DFT results

aqueous-phase [MoO2(C3H5O3)(OH)(H2O)], octahedral, singlet, ligand bound by 1 alcohol O and 1 carboxyl O, protonated at carboxyl O; ligand, in any protonation state: L-lactate by B3LYP-D4/C-PCM with 12 explicit outer waters => number of hydrogen bonds accepted from the outer waters 4
aqueous [MoO2(C4H5O6)(OH)(H2O)], octahedral, singlet, ligand bound by 1 alcohol OH and 1 carboxyl O, protonated at alcohol O, carboxyl O and coordinated alcohol O; ligand, in any protonation state: L-tartrate by B3LYP-D4/C-PCM with 12 explicit outer waters => number of hydrogen bonds accepted from the outer waters 5